DFT results

| Crystal | Symmetry | Method | Magnetic moment [μB per atom] |
|---|---|---|---|
| hexagonal Ti3N | P6322, no. 182 | DFT-r2SCAN | 0.00 |